Calculated properties

transition-state theory on HSE06-D3(BJ)//r2SCAN+rVV10 with a ωB97M-V cluster correction gives the reaction Ta-N-H* + TiCl4 → Ta-N-TiCl3* + HCl (next cycle's ligand exchange; following N-H* + TaCl5 → N-TaCl4* + HCl and then N-TaCl4* + NH3 → N-TaCl3(NH2)* + HCl and then N-TaCl3(NH2)* + NH3 → N-TaCl2(NH2)2* + HCl and then N-TaCl2(NH2)2* + NH3 → N-TaCl(NH2)3* + HCl and then N-TaCl(NH2)3* + NH3 → N-Ta(NH2)4* + HCl; the grafted Ta is bonded to one NH of the surface) on (0001)-oriented beta-Si₃N₄ with surface concentrations of 6.0 NH₂/nm2 and 6.0 NH/nm2 (1.50 nm² supercell) (remark: r2SCAN+rVV10 missed its lab check on barriers; a higher saddle may lie on the way; the products lie above the transition state; the saddle covers only a later part of the step) a log10 of the rate constant of crossing the barrier in s⁻¹ from the start of the path at 100 °C of -4.0, a log10 of the rate constant of crossing the barrier in s⁻¹ from the start of the path at 200 °C of -0.2, a log10 of the rate constant of crossing the barrier in s⁻¹ from the start of the path at 300 °C of 2.3 and a log10 of the rate constant of crossing the barrier in s⁻¹ from the start of the path at 400 °C of 4.0. transition-state theory on rev-vdW-DF2//r2SCAN+rVV10 gives the reaction O-H* + (O)2Al(OiPr)* → (O)3Al* + iPrOH (later ligand exchange; following O-H* + AlMe2(OiPr) → O-AlMe(OiPr)* + CH4 and then O-H* + O-AlMe(OiPr)* → (O)2Al(OiPr)* + CH4; the grafted Al is bonded to two O and one OH of the surface) on α-Al₂O₃(0001), hydroxylated, 15.3 bridging OH groups/nm² (1.37 nm² surface cell) (remark: r2SCAN+rVV10 missed its lab check on barriers; the products lie above the transition state) a log10(k/s⁻¹) at 100 °C of 5.1, a log10(k/s⁻¹) at 200 °C of 6.7, a log10(k/s⁻¹) at 300 °C of 7.8 and a log10(k/s⁻¹) at 400 °C of 8.6. transition-state theory on r2SCAN+rVV10 gives the reaction GeH2* → Ge* + H2(g) (elimination from an adsorbed fragment; the group's H leaves with one of its own H atoms) bridging the two atoms of one dimer (Ge and Ge) on H-terminated Ge(001)-(2×1) except at the reaction site (2.56 nm² surface cell) (remark: not checked against measurements; the surface rearranged as it relaxed) a log10(k/s⁻¹) at 300 °C of 3.7, a log10(k/s⁻¹) at 400 °C of 5.1 and a log10(k/s⁻¹) at 500 °C of 6.1. transition-state theory on HSE06-D3(BJ)//r2SCAN+rVV10 with a CCSD(T) cluster correction gives the reaction OH* + EtOH → OEt* + H2O (surface group's replacement) on (101) face of α-cristobalite (SiO₂) bearing 4.9 single silanols (≡Si–OH) per square nanometre (1.63 nm² supercell) (remark: not checked against measurements) a log10 of the first-order rate constant in s⁻¹ for barrier crossing from the adsorbed state at 300 °C of -1.3 and a log10 of the first-order rate constant in s⁻¹ for barrier crossing from the adsorbed state at 400 °C of 0.7. transition-state theory on r2SCAN+rVV10 gives the reaction N-H* + Ti(NMe2)4 → N-Ti(NMe2)3* + HNMe2 (first ligand exchange) on Si(100)-(2×1) fully terminated by H–Si–Si–NH₂ dimers, all oriented the same way along the row (1.18 nm² supercell) (remark: this method missed its lab check on barriers) a log10 of the first-order rate constant in s⁻¹ for barrier crossing from the adsorbed state at 100 °C of 6.6, a log10 of the first-order rate constant in s⁻¹ for barrier crossing from the adsorbed state at 200 °C of 7.9, a log10 of the first-order rate constant in s⁻¹ for barrier crossing from the adsorbed state at 300 °C of 8.8 and a log10 of the first-order rate constant in s⁻¹ for barrier crossing from the adsorbed state at 400 °C of 9.4. transition-state theory on RPBE//r2SCAN+rVV10 predicts that the reaction O-La(C5H5)2* + H2O → O-La(C5H5)(OH)* + CpH (co-reactant's ligand exchange; following O-H* + LaCp3 → O-La(C5H5)2* + CpH; the grafted La is bonded to one O and two OH of the surface) on hydroxylated hexagonal La₂O₃(0001) with a surface OH concentration of 10.0 × 10¹⁴ cm⁻² (1.20 nm² surface cell) (remark: r2SCAN+rVV10 missed its lab check on barriers; the barrier may be largely the molecule's release from another site; the reference surface relaxed to a lower form; the surface rearranged as it relaxed) has a log₁₀ of the first-order rate constant for reaction from the adsorbed state, in s⁻¹, at 400 °C of 9.4. transition-state theory on r2SCAN+rVV10 predicts that the ligand transfer Cl* + Ga(CH3)3 → CH3* + GaCl(CH3)2, which hands CH3 to a top Cu atom (originally bonded to 3 Cl) on (110)-oriented CuCl surface (1.60 nm² surface cell) (remark: this method missed its lab check on barriers; a higher saddle may lie on the way; a lower path may exist; other bonds change too; the products lie above the transition state; the whole slab distorted, so it may not be the real surface) has a log10 of the first-order rate constant in s⁻¹ for reaction of the adsorbed reactant at 150 °C of 1.9, a log10 of the first-order rate constant in s⁻¹ for reaction of the adsorbed reactant at 250 °C of 3.8 and a log10 of the first-order rate constant in s⁻¹ for reaction of the adsorbed reactant at 350 °C of 5.0. transition-state theory on RPBE//r2SCAN+rVV10 predicts that the reaction Be (adatom) + Ga (top layer) → Be (top layer) + Ga (adatom) (an adatom's exchange into the top layer) on GaP(110) surface without adsorbates (1.25 nm² surface cell) (remark: not checked against measurements) has a log10(k/s⁻¹) at 400 °C of 9.8, a log10(k/s⁻¹) at 550 °C of 10.3 and a log10(k/s⁻¹) at 700 °C of 10.7. transition-state theory on HSE06-D3(BJ)//r2SCAN+rVV10 predicts that the reaction SiH2Cl* → SiH2* + Cl* (decomposition of an adsorbed fragment; the group's Cl moves to a surface Ge atom that is three or more bonds from its site, and its Si atom bonds to a surface Ge atom that is two bonds from its site) at the two atoms of one dimer (Ge-SiH2Cl and Ge-Cl) on otherwise clean Si(001)-(2×1) with a Ge top layer (2.36 nm² surface cell) (remark: r2SCAN+rVV10 missed its lab check on barriers; the reference surface relaxed to a lower form) has a log10(k/s⁻¹) at 400 °C of 6.1, a log10(k/s⁻¹) at 600 °C of 7.4, a log10(k/s⁻¹) at 800 °C of 8.2 and a log10(k/s⁻¹) at 1000 °C of 8.8. transition-state theory on r2SCAN+rVV10 gives the reaction O-H* + Si2Cl6 → O-Si(SiCl3)Cl2* + HCl (first ligand exchange; SiCl3 = trichlorosilyl) on AlN(10-10), with one OH on each top Al and one H on each top N (0.93 nm² cell) (remark: this method missed its lab check on barriers; a barrierless path may exist; a lower path may exist) a log₁₀ of the first-order rate constant for reaction from the adsorbed state, in s⁻¹, at 300 °C of 8.2 and a log₁₀ of the first-order rate constant for reaction from the adsorbed state, in s⁻¹, at 400 °C of 8.8. transition-state theory on rev-vdW-DF2//r2SCAN+rVV10 predicts that the etch step *RuO2 + *F → RuO2F(g) (the Ru is an adatom, and takes F from the terrace) on Ru(10-10) with 9.8 F per nm² on its terrace (0.92 nm² cell) (remark: not checked against measurements; its electronic state is in doubt; r2SCAN+rVV10's magnetism here may be an artefact; the products lie above the transition state) has a log10(k/s⁻¹) for barrier crossing at 25 °C of 11.6, a log10(k/s⁻¹) for barrier crossing at 250 °C of 12.1 and a log10(k/s⁻¹) for barrier crossing at 600 °C of 12.3. transition-state theory on r2SCAN+rVV10 gives the reaction O-Ta(NMe2)4* + H2O → O-Ta(NMe2)3(OH)* + HNMe2 (co-reactant's ligand exchange; following O-H* + Ta(NMe2)5 → O-Ta(NMe2)4* + HNMe2; the grafted Ta is bonded to one O and one OH of the surface) on monoclinic HfO₂(1̄11) with hydroxyl coverages of 2.3 OH/nm² (terminal) and 2.3 OH/nm² (bridging) (1.31 nm² surface cell) (remark: this method missed its lab check on barriers; a barrierless path may exist; the barrier may be largely the molecule's release from another site) a log₁₀ of the first-order rate constant for reaction from the adsorbed state, in s⁻¹, at 400 °C of 4.5. transition-state theory on ωB97M-V//r2SCAN+rVV10 predicts that the ligand transfer F* + TaCl5 → Cl* + TaFCl4, which hands Cl to a top La atom (originally bonded to 9 F) on LaF3(0001) (1.33 nm² cell) (remark: r2SCAN+rVV10 missed its lab check on barriers; a higher saddle may lie on the way; a lower path may exist; other bonds change too; the products lie above the transition state; the saddle may be that of another motion) has a log10 of the first-order rate constant in s⁻¹ for reaction of the adsorbed reactant at 150 °C of 4.0, a log10 of the first-order rate constant in s⁻¹ for reaction of the adsorbed reactant at 250 °C of 5.7 and a log10 of the first-order rate constant in s⁻¹ for reaction of the adsorbed reactant at 350 °C of 6.8. transition-state theory on RPBE//r2SCAN+rVV10 gives the reaction F* + H* → HF (ligand's removal by adsorbed hydrogen; following HF → F* + H*) on clean tantalum (110) surface (1.23 nm² surface cell) (remark: not checked against measurements) a log10(k/s⁻¹) at 100 °C of -17.5, a log10(k/s⁻¹) at 200 °C of -10.7, a log10(k/s⁻¹) at 300 °C of -6.3 and a log10(k/s⁻¹) at 400 °C of -3.2. transition-state theory on r2SCAN+rVV10 gives the reaction O-H* + WF6 → O-WF5* + HF (first ligand exchange) on bixbyite-structure In₂O₃(111) surface hydroxylated with 3.4 bridge-bonded OH per nm² (1.78 nm² surface cell) (remark: this method missed its lab check on barriers; other bonds change too; the products lie above the transition state) a log₁₀ of the first-order rate constant for reaction from the adsorbed state, in s⁻¹, at 100 °C of 1.4, a log₁₀ of the first-order rate constant for reaction from the adsorbed state, in s⁻¹, at 200 °C of 3.8, a log₁₀ of the first-order rate constant for reaction from the adsorbed state, in s⁻¹, at 300 °C of 5.4 and a log₁₀ of the first-order rate constant for reaction from the adsorbed state, in s⁻¹, at 400 °C of 6.5. transition-state theory on ωB97M-V//r2SCAN+rVV10 gives the reaction O-H* + AlMe2(OiPr) → O-AlMe(OiPr)* + CH4 (first ligand exchange) on a-Ta₂O₅ surface, OH coverage 4.7 nm⁻² (1.27 nm² surface cell) (remark: r2SCAN+rVV10 missed its lab check on barriers; one patch of a glass that a learned potential made) a log₁₀ of the first-order rate constant for reaction from the adsorbed state, in s⁻¹, at 100 °C of 0.5, a log₁₀ of the first-order rate constant for reaction from the adsorbed state, in s⁻¹, at 200 °C of 2.9, a log₁₀ of the first-order rate constant for reaction from the adsorbed state, in s⁻¹, at 300 °C of 4.4 and a log₁₀ of the first-order rate constant for reaction from the adsorbed state, in s⁻¹, at 400 °C of 5.5. transition-state theory on RPBE//r2SCAN+rVV10 predicts that the reaction SiH2Cl* → SiH2* + Cl* (decomposition of an adsorbed fragment; the group's Cl moves to a surface Si atom that is three or more bonds from its site, and its Si atom bonds to a surface Si atom that is two bonds from its site) at the two atoms of one dimer (Si-SiH2Cl and Si-Cl) on otherwise clean Si(001)-2×1 with one C atom replacing the atom at the nearest equivalent top site not bonded to the site (2.36 nm² surface cell) (remark: r2SCAN+rVV10 missed its lab check on barriers; a state with two lone dangling bonds may have a lower, spin-polarized form; the reference surface relaxed to a lower form) has a log10(k/s⁻¹) at 400 °C of 6.1, a log10(k/s⁻¹) at 600 °C of 7.5, a log10(k/s⁻¹) at 800 °C of 8.3 and a log10(k/s⁻¹) at 1000 °C of 8.9. transition-state theory on RPBE//r2SCAN+rVV10 gives the reaction MoCl5 → MoCl4* + Cl* (dissociative adsorption) on clean silver (111) surface (1.15 nm² surface cell) (remark: r2SCAN+rVV10 missed its lab check on barriers) a log₁₀ of the first-order rate constant for reaction from the adsorbed state, in s⁻¹, at 100 °C of 8.6, a log₁₀ of the first-order rate constant for reaction from the adsorbed state, in s⁻¹, at 200 °C of 9.5, a log₁₀ of the first-order rate constant for reaction from the adsorbed state, in s⁻¹, at 300 °C of 10.1 and a log₁₀ of the first-order rate constant for reaction from the adsorbed state, in s⁻¹, at 400 °C of 10.5. transition-state theory on r2SCAN+rVV10 predicts that the reaction AsH2C(CH3)3(g) + CH3* → AsHC(CH3)3* + CH4(g) (exchange with a surface group; the molecule's H atom bonds to the surface group's C atom, and the rest of the molecule stays on the surface) at a surface Ga atom on GaP(110) slab, otherwise clean (an adjacent P capped with H, A_cell = 1.25 nm²) (remark: not checked against measurements) has a log10 of the first-order rate constant in s⁻¹ for barrier crossing from the adsorbed state at 400 °C of 0.3, a log10 of the first-order rate constant in s⁻¹ for barrier crossing from the adsorbed state at 550 °C of 2.5 and a log10 of the first-order rate constant in s⁻¹ for barrier crossing from the adsorbed state at 700 °C of 4.0. transition-state theory on ωB97M-V//r2SCAN+rVV10 gives the ligand transfer O* + BF3 → O-BF2* + F*, which hands F to a top Y atom (originally bonded to 5 O) on bare bixbyite Y2O3(111) (1.94 nm² cell) (remark: not checked against measurements; the ligand ends on another atom) a log10 of the first-order rate constant in s⁻¹ for reaction of the adsorbed reactant at 150 °C of 7.9, a log10 of the first-order rate constant in s⁻¹ for reaction of the adsorbed reactant at 250 °C of 9.0 and a log10 of the first-order rate constant in s⁻¹ for reaction of the adsorbed reactant at 350 °C of 9.8. transition-state theory on HSE06-D3(BJ)//r2SCAN+rVV10 gives the reaction B(C2H5)3(g) + H* → B(C2H5)2* + C2H6(g) (exchange with a surface group; the molecule's C atom bonds to the surface group's H atom, and the rest of the molecule stays on the surface) at a surface N atom on GaN(0001̄):H (three-quarters of the surface atoms H-terminated, A = 1.05 nm² per cell) (remark: not checked against measurements) a log₁₀ of the first-order rate constant for reaction from the adsorbed state, in s⁻¹, at 700 °C of 1.6, a log₁₀ of the first-order rate constant for reaction from the adsorbed state, in s⁻¹, at 900 °C of 3.5 and a log₁₀ of the first-order rate constant for reaction from the adsorbed state, in s⁻¹, at 1100 °C of 4.8. transition-state theory on ωB97M-V//r2SCAN+rVV10 gives the reaction O-H* + AlMe2(OiPr) → O-AlMe(OiPr)* + CH4 (first ligand exchange) on anatase TiO₂(001) with a terminal hydroxyl coverage of 4.7 OH/nm² (1.28 nm² surface cell) (remark: r2SCAN+rVV10 missed its lab check on barriers; a barrierless path may exist) a log₁₀ of the first-order rate constant for reaction from the adsorbed state, in s⁻¹, at 100 °C of 1.5, a log₁₀ of the first-order rate constant for reaction from the adsorbed state, in s⁻¹, at 200 °C of 3.9, a log₁₀ of the first-order rate constant for reaction from the adsorbed state, in s⁻¹, at 300 °C of 5.4 and a log₁₀ of the first-order rate constant for reaction from the adsorbed state, in s⁻¹, at 400 °C of 6.4. transition-state theory on RPBE//r2SCAN+rVV10 predicts that the reaction H* + H* → H2(g) (recombinative desorption) at two bonded surface atoms (Al-H and As-H) on AlAs(110) slab, otherwise clean (1.36 nm² supercell) (remark: r2SCAN+rVV10 missed its lab check on barriers; a higher saddle may lie on the way) has a log10 of the barrier-crossing rate constant (k in s⁻¹) at 400 °C of 5.3, a log10 of the barrier-crossing rate constant (k in s⁻¹) at 550 °C of 6.7 and a log10 of the barrier-crossing rate constant (k in s⁻¹) at 700 °C of 7.7. transition-state theory on rev-vdW-DF2//r2SCAN+rVV10 gives the reaction WCl5 → WCl4* + Cl* (dissociative adsorption) on bare Al(111) (1.10 nm² cell) (remark: r2SCAN+rVV10 missed its lab check on barriers) a log₁₀ of the first-order rate constant for reaction from the adsorbed state, in s⁻¹, at 100 °C of 10.3, a log₁₀ of the first-order rate constant for reaction from the adsorbed state, in s⁻¹, at 200 °C of 10.9, a log₁₀ of the first-order rate constant for reaction from the adsorbed state, in s⁻¹, at 300 °C of 11.3 and a log₁₀ of the first-order rate constant for reaction from the adsorbed state, in s⁻¹, at 400 °C of 11.5. transition-state theory on ωB97M-V//r2SCAN+rVV10 predicts that the reaction Cl* + H* → HCl(g) (recombinative desorption) at two bonded surface atoms (C-Cl and C-H) on otherwise H-passivated C(110) diamond surface (1.07 nm² surface cell) (remark: r2SCAN+rVV10 missed its lab check on barriers; a higher saddle may lie on the way; the products lie above the transition state; the saddle may be that of another motion) has a log10(k/s⁻¹) at 700 °C of 3.9, a log10(k/s⁻¹) at 900 °C of 6.2 and a log10(k/s⁻¹) at 1100 °C of 7.7. transition-state theory on rev-vdW-DF2//r2SCAN+rVV10 gives the reaction As (adatom) + P (top layer) → As (top layer) + P (adatom) (an adatom's exchange into the top layer) on InP(110) surface without adsorbates (1.47 nm² surface cell) (remark: not checked against measurements) a log10(k/s⁻¹) at 400 °C of 7.8, a log10(k/s⁻¹) at 550 °C of 8.7 and a log10(k/s⁻¹) at 700 °C of 9.3. transition-state theory on RPBE//r2SCAN+rVV10 gives the reaction CH3* + H* → CH4(g) (recombinative desorption) at two bonded surface atoms (In-CH3 and As-H) on otherwise clean (110)-oriented GaAs surface (1.35 nm² surface cell) (remark: r2SCAN+rVV10 missed its lab check on barriers; a higher saddle may lie on the way) a log10(k/s⁻¹) at 400 °C of 1.9, a log10(k/s⁻¹) at 550 °C of 3.9 and a log10(k/s⁻¹) at 700 °C of 5.3.